{"formula": "orthorhombic Tb₂Rh₃Ga₅", "sg": "Ibam", "xc": "r²SCAN", "density [g/cm³]": 9.17, "energy above competing phases [meV/atom]": -33, "states at Fermi level [per eV per atom]": 0.38}
{"formula": "zircon-type YAsO₄", "xc": "r²SCAN", "density [g/cm³]": 4.81, "energy above competing phases [meV/atom]": -191, "cohesive energy [eV/atom]": 5.68, "measured": "density 4.87 g/cm³ (chernovite)"}